DFT results

With SevenNet-l3i5+D3(BJ) (machine-learned potential), we obtain for LuNbS₂O₂ (space group C2, #5) a shear modulus (Hill average) of 36.37 GPa, a Young's modulus (Hill average) of 97.45 GPa, a highest zone-centre vibration of the computed cell of 622.5 cm⁻¹, a Poisson's ratio (Hill average) of 0.340, a longitudinal speed of sound in a polycrystal of 4.936 km/s and a transverse speed of sound in a polycrystal of 2.432 km/s. Calculations on Ge<sub>5</sub>S<sub>4</sub>Se (space group C2/m) with DFT (PBEsol) yield a shear modulus (Hill average) of 52.14 GPa, a Young's modulus (Hill average) of 125.3 GPa, a Poisson's ratio (Hill average) of 0.202, a longitudinal speed of sound in a polycrystal of 5.362 km/s, a transverse speed of sound in a polycrystal of 3.277 km/s and an elastic Debye temperature of 400.2 K. Calculations on Ba2ZrTaO6 (space group Fm-3m) with SevenNet-0 (machine-learned potential) yield a shear modulus (Hill average) of 73.06 GPa, a Young's modulus (Hill average) of 188.8 GPa, an elastic constant C11 of 282.1 GPa, an elastic constant C12 of 85.55 GPa, an elastic constant C44 of 59.81 GPa and a Poisson's ratio (Hill average) of 0.292. With PET-MAD-S 1.6+D3(BJ) (machine-learned potential), we obtain for SrCaAsBr (space group R3m) a shear modulus (Hill average) of 20.75 GPa, a Young's modulus (Hill average) of 51.43 GPa, an elastic constant C11 of 67.24 GPa, an elastic constant C12 of 21.48 GPa, an elastic constant C13 of 19.06 GPa and an elastic constant C33 of 47.24 GPa. With PET-OMat-S (machine-learned potential), we obtain for La<sub>2</sub>Ta<sub>3</sub>NbRu<sub>6</sub> (space group I4mm) a shear modulus (Hill average) of 56.19 GPa, a Young's modulus (Hill average) of 150.0 GPa, a highest zone-centre vibration of the computed cell of 233.1 cm⁻¹, a Poisson's ratio (Hill average) of 0.335, a longitudinal speed of sound in a polycrystal of 4.427 km/s and a transverse speed of sound in a polycrystal of 2.207 km/s. With PET-OMat-S (machine-learned potential), we obtain for Zr<sub>8</sub>MgAl (space group P4/m) a shear modulus (Hill average) of 34.73 GPa, a Young's modulus (Hill average) of 90.73 GPa, an elastic constant C11 of 117.1 GPa, an elastic constant C12 of 45.57 GPa, an elastic constant C13 of 68.35 GPa and an elastic constant C33 of 104.0 GPa. With PET-OMat-S (machine-learned potential), we obtain for GaAl<sub>4</sub>N<sub>5</sub> (space group Immm) a shear modulus (Hill average) of 178.9 GPa, a Young's modulus (Hill average) of 435.9 GPa, a Poisson's ratio (Hill average) of 0.218, a longitudinal speed of sound in a polycrystal of 10.24 km/s, a transverse speed of sound in a polycrystal of 6.144 km/s and an elastic Debye temperature of 984.6 K. With SevenNet-0 (machine-learned potential), we obtain for NbTi<sub>2</sub>CN<sub>2</sub> (space group Amm2) (remark: doubtful: the cell is unstable against strain in DFT) a shear modulus (Hill average) of 116.3 GPa, a Young's modulus (Hill average) of 304.4 GPa, a Poisson's ratio (Hill average) of 0.308, a longitudinal speed of sound in a polycrystal of 8.370 km/s, a transverse speed of sound in a polycrystal of 4.406 km/s and an elastic Debye temperature of 668.5 K. With PET-MAD-S 1.6 (machine-learned potential), we obtain for AgCu<sub>4</sub>Sn (space group F-43m) a shear modulus (Hill average) of 40.76 GPa, a Young's modulus (Hill average) of 109.2 GPa, an elastic constant C11 of 157.7 GPa, an elastic constant C12 of 90.99 GPa, an elastic constant C44 of 46.62 GPa and a Poisson's ratio (Hill average) of 0.339. Calculations on KIrS2 (space group P63/mmc) with PET-OMAD-S (machine-learned potential) yield a shear modulus (Hill average) of 37.20 GPa, a Young's modulus (Hill average) of 95.09 GPa, an elastic constant C11 of 161.7 GPa, an elastic constant C12 of 66.18 GPa, an elastic constant C13 of 44.53 GPa and an elastic constant C33 of 72.26 GPa. Calculations on SrScInSnO<sub>6</sub> (space group R3) with DFT (PBEsol) yield a shear modulus (Hill average) of 61.02 GPa, a Young's modulus (Hill average) of 160.4 GPa, an elastic constant C11 of 251.6 GPa, an elastic constant C12 of 119.9 GPa and an elastic constant C13 of 91.91 GPa. With DFT (PBEsol), we obtain for BaB<sub>2</sub>GeO<sub>6</sub> (space group R-3) a shear modulus (Hill average) of 49.35 GPa, a Young's modulus (Hill average) of 130.1 GPa, an elastic constant C11 of 270.1 GPa, an elastic constant C12 of 80.00 GPa and an elastic constant C13 of 85.14 GPa. With DFT (PBEsol), we obtain for KNaSe (space group P4/nmm) a shear modulus (Hill average) of 12.26 GPa, a Young's modulus (Hill average) of 31.01 GPa, an elastic constant C11 of 41.56 GPa, an elastic constant C12 of 6.24 GPa and an elastic constant C13 of 16.27 GPa. Calculations on AcLaTl<sub>2</sub>Se<sub>4</sub> (space group P2/m) with MACE-MPA-0 (machine-learned potential) yield a shear modulus (Hill average) of 17.70 GPa, a Young's modulus (Hill average) of 45.17 GPa, a Poisson's ratio (Hill average) of 0.276, a longitudinal speed of sound in a polycrystal of 2.938 km/s, a transverse speed of sound in a polycrystal of 1.634 km/s and an elastic Debye temperature of 167.0 K. Calculations on BaCdCu<sub>2</sub>O<sub>4</sub> (space group Cmmm) with MACE-MPA-0 (machine-learned potential) yield a shear modulus (Hill average) of 32.78 GPa, a Young's modulus (Hill average) of 83.90 GPa, a highest zone-centre vibration of the computed cell of 574.5 cm⁻¹, a Poisson's ratio (Hill average) of 0.280, a longitudinal speed of sound in a polycrystal of 4.442 km/s and a transverse speed of sound in a polycrystal of 2.456 km/s. Calculations on K<sub>3</sub>VS<sub>2</sub>Se<sub>2</sub> (space group Cmm2) with DFT (PBEsol) yield a shear modulus (Hill average) of 2.76 GPa, a Young's modulus (Hill average) of 7.37 GPa, a Poisson's ratio (Hill average) of 0.335, a longitudinal speed of sound in a polycrystal of 2.798 km/s and a transverse speed of sound in a polycrystal of 1.395 km/s. Calculations on LaNiBi (space group F-43m) with PET-OMat-S (machine-learned potential) yield a shear modulus (Hill average) of 37.10 GPa, a Young's modulus (Hill average) of 93.90 GPa, an elastic constant C11 of 151.2 GPa, an elastic constant C12 of 24.44 GPa, an elastic constant C44 of 25.52 GPa and a Poisson's ratio (Hill average) of 0.265. With PET-OMAD-S (machine-learned potential), we obtain for Pb<sub>2</sub>Sn<sub>2</sub>Te<sub>3</sub>Se (space group Cm) a shear modulus (Hill average) of 21.56 GPa, a Young's modulus (Hill average) of 55.04 GPa, a highest zone-centre vibration of the computed cell of 118.4 cm⁻¹, a Poisson's ratio (Hill average) of 0.277, a longitudinal speed of sound in a polycrystal of 3.057 km/s and a transverse speed of sound in a polycrystal of 1.699 km/s. With rVV10, we obtain for VS<sub>2</sub>IBr (space group P-1) a shear modulus (Hill average) of 12.98 GPa, a Young's modulus (Hill average) of 33.33 GPa and a Poisson's ratio (Hill average) of 0.283. Calculations on Ca2ScTaO6 (space group P4/mmm) with SOGGA yield a shear modulus (Hill average) of 92.37 GPa, a Young's modulus (Hill average) of 234.3 GPa, an elastic constant C11 of 276.9 GPa, an elastic constant C12 of 142.4 GPa and an elastic constant C13 of 76.58 GPa. With hybrid DFT (HSE06), we obtain for Mn<sub>2</sub>RuC<sub>6</sub>As<sub>6</sub> (space group P-31m) a shear modulus (Hill average) of 5.72 GPa, a Young's modulus (Hill average) of 15.75 GPa, an elastic constant C11 of 37.72 GPa, an elastic constant C12 of 20.61 GPa, an elastic constant C13 of 14.82 GPa and an elastic constant C33 of 23.24 GPa. Calculations on TiRhSn (space group P6<sub>3</sub>/mmc) with PET-OMAD-S (machine-learned potential) yield a shear modulus (Hill average) of 40.53 GPa, a Young's modulus (Hill average) of 112.1 GPa, an elastic constant C11 of 262.6 GPa, an elastic constant C12 of 161.5 GPa, an elastic constant C13 of 79.42 GPa and an elastic constant C33 of 274.3 GPa. Calculations on Ba<sub>2</sub>GeTe<sub>5</sub> (space group Cm) with PET-OMat-S (machine-learned potential) yield a shear modulus (Hill average) of 8.42 GPa, a Young's modulus (Hill average) of 22.21 GPa, a Poisson's ratio (Hill average) of 0.319, a longitudinal speed of sound in a polycrystal of 2.461 km/s, a transverse speed of sound in a polycrystal of 1.268 km/s and an elastic Debye temperature of 124.6 K. Calculations on ilmenite-type zinc metagermanate (space group R-3) with PET-OMAD-S (machine-learned potential) yield a shear modulus (Hill average) of 53.39 GPa, a Young's modulus (Hill average) of 145.8 GPa, an elastic constant C11 of 349.1 GPa, an elastic constant C12 of 155.4 GPa, an elastic constant C13 of 99.63 GPa and an elastic constant C33 of 253.9 GPa. With PET-OMAD-S (machine-learned potential), we obtain for In2Ga2P3As (space group Cmm2) a shear modulus (Hill average) of 33.14 GPa, a Young's modulus (Hill average) of 85.41 GPa, a Poisson's ratio (Hill average) of 0.289, a Vickers hardness (empirical estimate) of 5.004 GPa, a longitudinal speed of sound in a polycrystal of 4.831 km/s and a transverse speed of sound in a polycrystal of 2.633 km/s. With DFT (PBEsol), we obtain for GeSi<sub>3</sub>C<sub>3</sub>Sn (space group Cm) a shear modulus (Hill average) of 105.7 GPa, a Young's modulus (Hill average) of 256.8 GPa, a Poisson's ratio (Hill average) of 0.214, a Vickers hardness (empirical estimate) of 15.96 GPa, a longitudinal speed of sound in a polycrystal of 7.863 km/s and a transverse speed of sound in a polycrystal of 4.741 km/s. With hybrid DFT (HSE06), we obtain for MoWO<sub>6</sub> (space group P-1) a shear modulus (Hill average) of 32.59 GPa, a Young's modulus (Hill average) of 79.19 GPa, a highest zone-centre vibration of the computed cell of 1090 cm⁻¹, an energy of mixing from WO3 and MoO3 in the P21/c structure of 7.837 meV/atom, a Poisson's ratio (Hill average) of 0.215 and a longitudinal speed of sound in a polycrystal of 3.973 km/s. With PET-MAD-S 1.6 (machine-learned potential), we obtain for InGaY<sub>2</sub>N<sub>4</sub> (space group R3m) a shear modulus (Hill average) of 39.68 GPa, a Young's modulus (Hill average) of 107.6 GPa, an elastic constant C11 of 195.8 GPa, an elastic constant C12 of 90.27 GPa, an elastic constant C13 of 75.68 GPa and an elastic constant C33 of 251.2 GPa. Calculations on B<sub>3</sub>PAsSb (space group Imm2) with PET-MAD-S 1.6 (machine-learned potential) yield a shear modulus (Hill average) of 114.3 GPa, a Young's modulus (Hill average) of 267.1 GPa, a Poisson's ratio (Hill average) of 0.169, a Vickers hardness (empirical estimate) of 17.25 GPa, a longitudinal speed of sound in a polycrystal of 7.547 km/s and a transverse speed of sound in a polycrystal of 4.765 km/s. With DFT (PBEsol), we obtain for K4Ba4As3P (space group P-43m) a shear modulus (Hill average) of 11.65 GPa, a Young's modulus (Hill average) of 30.20 GPa, a highest zone-centre vibration of the computed cell of 173.4 cm⁻¹, an energy of mixing from KBaP and KBaAs in the F-43m structure of 1.072 meV/atom, a Poisson's ratio (Hill average) of 0.296 and a longitudinal speed of sound in a polycrystal of 3.366 km/s. With PET-MAD-S 1.6 (machine-learned potential), we obtain for Sr<sub>2</sub>N<sub>2</sub>F (space group C2/c) a shear modulus (Hill average) of 27.20 GPa, a Young's modulus (Hill average) of 69.58 GPa, a Poisson's ratio (Hill average) of 0.279, a longitudinal speed of sound in a polycrystal of 4.647 km/s, a transverse speed of sound in a polycrystal of 2.574 km/s and an elastic Debye temperature of 325.9 K. With DFT (PBEsol), we obtain for InGa<sub>5</sub>Al<sub>2</sub>As<sub>8</sub> (space group R3m) a shear modulus (Hill average) of 39.19 GPa, a Young's modulus (Hill average) of 98.51 GPa, an elastic constant C11 of 126.2 GPa, an elastic constant C12 of 40.99 GPa, an elastic constant C13 of 34.09 GPa and an elastic constant C33 of 137.3 GPa.